First-principles data

r2SCAN meta-GGA run on CaLaHOCl2 (space group P4/nmm) finished: heat of formation = -2.61 eV per atom
r2SCAN meta-GGA run on Ce1 Hf7 O16 (space group C2, no. 5) finished: heat of formation = -3.74 eV per atom
HSE06+D3 run on I2 Zr1 (space group P63/mmc, no. 194) finished: heat of formation = -1.05 eV per atom [observed: I2 Zr1 (phase not stated): formation enthalpy = -0.895 eV/atom (298 K)]
r2SCAN+rVV10 run on famatinite-type Ga0.75Al0.25As finished: heat of formation = -0.48 eV per atom
r2SCAN meta-GGA run on Ca1 Ge1 Mn1 (space group Pnma, no. 62) finished: heat of formation = -0.58 eV per atom
r2SCAN+U run on Mg4 Ni1 O5 (space group R-3m, no. 166) finished: heat of formation = -2.66 eV per atom
r2SCAN meta-GGA run on MgGa2GeN4 (space group I-42m) finished: heat of formation = -0.67 eV per atom
r2SCAN+rVV10 run on Cs1 Pb1 Sb1 (space group R-3m, no. 166) finished: heat of formation = -0.43 eV per atom
r2SCAN+rVV10 run on Br1 O4 Th1 V1 (space group Cmcm, no. 63) finished: heat of formation = -3.04 eV per atom
rev-vdW-DF2 run on Cs1 La3 Sr1 Te10 (space group I4mm, no. 107), spin-paired calculation finished: heat of formation = -1.23 eV per atom
rev-vdW-DF2 run on LiWN2 (space group P63/mmc) finished: heat of formation = -0.72 eV per atom
r2SCANh run on Cd1 K2 S2 Se1 Sn1 Te1 (space group Cc, no. 9) finished: heat of formation = -0.95 eV per atom
r2SCAN meta-GGA run on K2MgP (space group P4/nmm) finished: heat of formation = -0.55 eV per atom
r2SCAN meta-GGA run on Ge1 Ru1 S4 Sn2 (space group Cc, no. 9) finished: heat of formation = -0.36 eV per atom
rev-vdW-DF2 run on Bi1 C2 K1 O6 (space group P21, no. 4) finished: heat of formation = -1.58 eV per atom
r2SCAN meta-GGA run on C1 Co1 Y1 (space group P42/mmc, no. 131) finished: heat of formation = -0.34 eV per atom
r2SCAN meta-GGA run on In6 Pb4 Zn1 (space group I4/mmm, no. 139) finished: heat of formation = 0.02 eV per atom
r2SCAN meta-GGA run on Al4 B7 Be1 (space group P-6m2, no. 187) finished: heat of formation = 0.01 eV per atom
r2SCAN+rVV10 run on Sr2PtCuSb2 (space group P-6m2) finished: heat of formation = -0.94 eV per atom
r2SCAN meta-GGA run on NdBO3 (space group R-3c) finished: heat of formation = -3.24 eV per atom
r2SCAN+U run on Ni1 O6 Si1 Te1 (space group P312, no. 149) finished: heat of formation = -1.78 eV per atom
r2SCAN meta-GGA run on Tc1 Ti2 V1 (space group Fm-3m, no. 225) finished: heat of formation = -0.32 eV per atom
HSE06 hybrid DFT run on B1 O6 Sb3 (space group P21, no. 4) finished: heat of formation = -1.56 eV per atom
DFT (PBEsol) run on Ge1 Ir2 Te1 Zr2 (space group P-4m2, no. 115) finished: heat of formation = -0.84 eV per atom
r2SCAN+rVV10 run on Al2 Ge1 Sb4 Zn1 (space group I-4, no. 82) finished: heat of formation = -0.12 eV per atom
r2SCAN meta-GGA run on Bi2 Sb2 Sn1 (space group P-3m1, no. 164) finished: heat of formation = 0.05 eV per atom
r2SCAN meta-GGA run on Ga1 Mo1 O6 Ta1 (space group P42nm, no. 102) finished: heat of formation = -2.39 eV per atom
HSE06 hybrid DFT run on Ba2SiO3(TeO3) (space group P212121) finished: heat of formation = -2.51 eV per atom
r2SCAN meta-GGA run on Pd1 Pt1 S2 (space group Pmmm, no. 47) finished: heat of formation = -0.50 eV per atom
r2SCAN+U run on B1 O3 W1 (space group P6322, no. 182) finished: heat of formation = -2.11 eV per atom
r2SCAN+rVV10 run on Ba1 Ge2 Se4 Te1 (space group I4122, no. 98) finished: heat of formation = -0.79 eV per atom
r2SCAN meta-GGA run on Ca1 Cs2 O2 (space group Pna21, no. 33) finished: heat of formation = -1.84 eV per atom